First-principles data

Calculations on lanthanum nickel oxide (LaNi$_7$O$_{12}$) (space group Im$\bar{3}$, No. 204) (at 3 GPa) with HSE yield a highest spin moment of any atom of 1.125 Bohr magnetons.
Calculations on Sr2NiO2Cl2 (space group I4/mmm) (spins alternating (001) planes) with HSE (remark: doubtful: the run may have ended in a false, metastable or unconverged electronic or spin state) yield a highest spin moment of any atom of 0.002 Bohr magnetons.